[r2SCAN] Al₂Au₁₄Ni₄₃ (0001) (space group P3̄, trigonal), slab: large: Ead of O using r²SCAN = 2.81 eV, r2SCAN-calculated adsorption energy E_ads for OOH = 4.45 eV, difference in adsorption energy (O minus OOH) at the r2SCAN level = -1.64 eV
[r2SCAN] Pt₄NiCo₄ (001) (space group C2/m, monoclinic), slab: large: Ead of O using r²SCAN = 1.26 eV
[r2SCAN] Pt₄IrCo₄ (191) (space group Cmmm, orthorhombic): Ead of O using r²SCAN = 0.00 eV
[r2SCAN] MnNi2Pt3 (space group P-3m1), (0001) surface: Ead of O using r²SCAN = 1.93 eV
[r2SCAN] Mn4GeP (space group Pnma), (114) surface: Ead of O using r²SCAN = -1.59 eV, Ead of N using r²SCAN = -0.96 eV, r2SCAN-calculated ΔΔE_ads(N − O) = 0.63 eV
[r2SCAN] AlCo₆Si (112) (space group P4/mmm, tetragonal): Ead of O using r²SCAN = -0.61 eV
[r2SCAN] HfGe (space group Pnma), (210) surface, slab: large: Ead of O using r²SCAN = -1.14 eV
[r2SCAN] Ta₁₆CsC₈P₄Se₈ (0001) (space group P3m1, trigonal): Ead of O using r²SCAN = 2.24 eV